LaVO3 (space group Pnma), (11-3) surface by r2SCAN+U+rVV10 -> surface energy 1.52 J m⁻²
Mg6NiO8 (space group No. 65) by DFT (r2SCAN) -> bulk modulus B 152 GPa
HgTa2O6(110) (space group No. 60) by r2SCAN+rVV10 (remark: perhaps lowered by a distortion) -> surface energy 0.95 J m⁻²
Sr2NiH5 (space group No. 107) by r2SCAN+rVV10 -> volume per atom 12.7 Å³/atom